Q: What does HSE06 give for Mg₂Pb₅Se₂Te₅ in No. 160 (biaxial ε_∥ = +1%, (0001) plane)?
A: The unit-cell parameter a is 4.449 Å, the lattice constant c is 75.47 Å, the crystal density is 7.241 g/cc, the average distance from each atom to its closest neighbor is 3.084 Å, the minimum first-shell distance around Se is 2.898 Å and the distance from Se to its farthest first-shell neighbor is 3.144 Å.

Task: estimate the HSE06 result for NiNb₂ in No. 65 (ordered, space group Amm2).
Answer: density of states within about 0.4 eV of the Fermi energy 0.804 states/eV per atom

Q: What does HSE06 give for Mn₆CN₂ in No. 162 (under an applied pressure of 5 GPa)?
A: The density of states within about 0.2 eV of the Fermi energy is 0.391 states/eV per atom, the spin polarization near E_F is -19.11 % and the largest local spin magnetic moment μ_spin is 3.369 μ_B.

Q: What does PBEsol+DMFT give for Fe₂NbSr₃S₉ in No. 164?
A: The maximum PM-phase persistent d-shell moment is 2.727 μ_B and the largest instantaneous d-shell magnetic moment is 2.946 μ_B.

Task: estimate the PBEsol result for ordered CdSe₀.₁₂₅Te₀.₈₇₅ in No. 160.
Answer: heat of formation -0.4 eV per atom

Q: What does MACE-MPA-0 (machine-learned potential) give for Bi₈AgCu₃Pt₄ in No. 164?
A: The average volume per atom is 23 Å^3/atom.

Q: What does PBEsol give for Al₆Pd₂Ni₂Ca in No. 38?
A: The compression modulus is 119 GPa.

Q: What does GFN1-xTB (tight binding) give for Ge₅C₃ in No. 215 (remark: without LO-TO splitting)?
A: The highest phonon wavenumber at q = 0 (without LO–TO splitting) is 512 cm⁻¹.

Task: estimate the MACE-MPA-0 (machine-learned potential) result for Al₂Cu₃Co in No. 99.
Answer: polycrystalline shear modulus in the Voigt-Reuss-Hill approximation 48.22 GPa, polycrystalline Young's modulus (Hill) 129.6 GPa, C11 151.7 GPa, C12 134.6 GPa, C13 122.9 GPa and C33 181.9 GPa

Q: What does PET-OMat-S (machine-learned potential) give for FeIr3 in P63/mmc (remark: not the ground state)?
A: The average volume per atom is 14 Å^3/atom.

Task: estimate the HSE06 result for V₂Nb₂C₃ in No. 12.
Answer: θ_D from elastic constants 703.2 K

Q: What does PET-MAD-S 1.6 (machine-learned potential) give for TaNb3AsP3 in Cm (-1.5% biaxial strain in the (001) plane)?
A: The average volume per atom is 16 Å^3/atom.

Task: estimate the HSE06+D3 result for C₆H₈N₂O₄S in No. 11.
Answer: unit-cell parameter a 6.332 Å, lattice constant c 10.57 Å, crystal density 1.563 g/cc, average distance from each atom to its closest neighbor 1.145 Å and ∠(a, c) of the conventional cell 91.22 deg

Q: What does PBEsol give for Ga₂ZnEu in No. 63?
A: The heat of formation is -0.5 eV per atom.

Q: What does PET-OMat-S (machine-learned potential) give for Ag₃Fe in No. 221 (remark: not the ground state)?
A: The compression modulus is 98 GPa.

Q: What does SevenNet-0+D3(BJ) (machine-learned potential) give for HfSi5N8 in F-43m?
A: The polycrystalline longitudinal sound velocity is 9.061 km s⁻¹, the speed of sound (shear waves, polycrystal) is 4.336 km s⁻¹ and the θ_D from elastic constants is 693.9 K.